Computed values

| crystal | space group | method | result | lab value |
|---|---|---|---|---|
| LaPd3Se4 | Pm-3n, cubic | r2SCAN+rVV10 | density 7.35 g/cm³; energy above competing phases -1 meV/atom; cohesive energy 4.53 eV/atom; states at Fermi level 0.41 per eV per atom | - |
| MgBeSn2P4 | I-4 | r²SCAN | density 3.67 g/cm³; energy above competing phases 30 meV/atom; cohesive energy 3.52 eV/atom | - |
| Mn2CoSn3 | Cmmm, orthorhombic | r²SCAN | density 7.48 g/cm³; energy above competing phases 79 meV/atom; cohesive energy 3.50 eV/atom; states at Fermi level 0.58 per eV per atom | - |
| Mg2CdTe3 | Cc, monoclinic | r2SCAN+rVV10 | density 4.45 g/cm³; energy above competing phases 2 meV/atom; cohesive energy 2.92 eV/atom | - |
| Ti3Pd4Zn4 | Immm | r²SCAN | density 8.49 g/cm³; energy above competing phases 38 meV/atom; cohesive energy 3.81 eV/atom; states at Fermi level 0.23 per eV per atom | - |
| Li2CaSiO4 | I-42m, tetragonal | r²SCAN | density 2.96 g/cm³; energy above competing phases -18 meV/atom; cohesive energy 5.55 eV/atom | - |
| Au4Tl2Sb | P-1 | r²SCAN | density 12.74 g/cm³; energy above competing phases -1 meV/atom; cohesive energy 2.99 eV/atom; states at Fermi level 0.27 per eV per atom | - |
| Sc4GeS3 | Cmmm, orthorhombic | r²SCAN | density 3.90 g/cm³; energy above competing phases 13 meV/atom; cohesive energy 5.45 eV/atom; states at Fermi level 0.35 per eV per atom | - |
| Au2O3 | Fdd2, orthorhombic | r²SCAN | density 11.08 g/cm³; energy above competing phases -46 meV/atom; cohesive energy 3.22 eV/atom | density 10.61 g/cm³ |
| Pd2CuCd | I4/mmm, tetragonal | r²SCAN | density 10.68 g/cm³; energy above competing phases 19 meV/atom; cohesive energy 3.58 eV/atom; states at Fermi level 0.23 per eV per atom | - |
| Li4CaGa | Imma, orthorhombic | r²SCAN | density 1.85 g/cm³; energy above competing phases 33 meV/atom; cohesive energy 2.03 eV/atom; states at Fermi level 0.41 per eV per atom | - |
| LiCaNi2Ge2 | P-3m1, trigonal | r²SCAN | density 5.32 g/cm³; energy above competing phases -22 meV/atom; cohesive energy 3.98 eV/atom; states at Fermi level 0.42 per eV per atom | - |
| MgSc2O4 | Fd-3m, cubic | r²SCAN | density 3.55 g/cm³; energy above competing phases 47 meV/atom; cohesive energy 6.57 eV/atom | - |
| Sr5Cr5O14 | Cm, monoclinic | r2SCAN+U | density 5.07 g/cm³; energy above competing phases 15 meV/atom; states at Fermi level 0.32 per eV per atom | - |
| Mg2InSbO6 | R3 | r²SCAN | density 5.66 g/cm³; energy above competing phases -3 meV/atom; cohesive energy 4.77 eV/atom | Mg2InSbO6 (rhombohedral Mg3TeO6 type, R-3): density 5.43 g/cm³ (X-ray density) |
| Ti5O2 | C2/m, monoclinic | r²SCAN | density 4.99 g/cm³; energy above competing phases 23 meV/atom; cohesive energy 5.86 eV/atom; states at Fermi level 0.43 per eV per atom | - |
| Cd3(AsO4)2 | P21/c, monoclinic | r2SCAN+rVV10 | density 5.67 g/cm³; energy above competing phases 13 meV/atom; cohesive energy 3.98 eV/atom | - |
| CuZn3InS5 | P1, triclinic | r²SCAN | density 4.39 g/cm³; energy above competing phases 11 meV/atom; cohesive energy 3.38 eV/atom | - |
| pyrochlore Y2Ru2O7 | - | r²SCAN | density 6.25 g/cm³; energy above competing phases -19 meV/atom; cohesive energy 6.16 eV/atom | - |
| CoRu | Pmma, orthorhombic | r²SCAN | density 10.95 g/cm³; energy above competing phases 183 meV/atom; cohesive energy 5.33 eV/atom; states at Fermi level 0.98 per eV per atom | - |
| MnPd7 | Fm-3m | r2SCAN+rVV10 | density 11.26 g/cm³; energy above competing phases -2 meV/atom; cohesive energy 4.51 eV/atom; states at Fermi level 1.00 per eV per atom | - |
| NbSiSb | P4/nmm | r²SCAN | density 7.34 g/cm³; energy above competing phases -26 meV/atom; cohesive energy 4.99 eV/atom; states at Fermi level 0.16 per eV per atom | - |
| cubic AlN | F-43m, cubic | r²SCAN | density 3.26 g/cm³; energy above competing phases 24 meV/atom; cohesive energy 5.80 eV/atom | AlN (P63mc): cohesive energy 5.79 eV per atom; AlN (phase not stated): density 3.26 g/cm³ (298 K, hexagonal) |
| orthorhombic BeSiN2 | - | r²SCAN | density 3.24 g/cm³; energy above competing phases -143 meV/atom; cohesive energy 5.91 eV/atom | density 3.24 g/cm³ (298 K, X-ray) |
| Lu2Hf2O7 | C2/m, monoclinic | r²SCAN | density 7.92 g/cm³; energy above competing phases 129 meV/atom; cohesive energy 7.47 eV/atom | Lu2Hf2O7 (defect-fluorite, Fm-3m): density 9.95 g/cm³ |
| Ti3Mo3B4 | Amm2, orthorhombic | r²SCAN | density 6.98 g/cm³; energy above competing phases 17 meV/atom; cohesive energy 6.28 eV/atom; states at Fermi level 0.35 per eV per atom | - |
| orthorhombic TmCoO3 | - | r2SCAN+rVV10 | density 9.34 g/cm³; energy above competing phases -33 meV/atom | - |
| Hg2PO3F | Ibam, orthorhombic | r2SCAN+rVV10 | density 6.85 g/cm³; energy above competing phases -15 meV/atom; cohesive energy 3.73 eV/atom | - |
| InVO2(SeO3)2 | Pm, monoclinic | r2SCAN+rVV10 | density 4.60 g/cm³; energy above competing phases -7 meV/atom; cohesive energy 4.54 eV/atom | density 4.498 g/cm³ (calculated from cell, X-ray diffraction) |
| Ba3Sr3Sb2N2 | P63/mmc, hexagonal | r2SCAN+rVV10 | density 5.24 g/cm³; energy above competing phases 12 meV/atom; cohesive energy 3.91 eV/atom | - |
| GaO | Imm2, orthorhombic | r²SCAN | density 4.65 g/cm³; energy above competing phases 37 meV/atom; cohesive energy 4.57 eV/atom | - |
| Ti3VO8 | C222, orthorhombic | r2SCAN+U | density 3.90 g/cm³; energy above competing phases 109 meV/atom | - |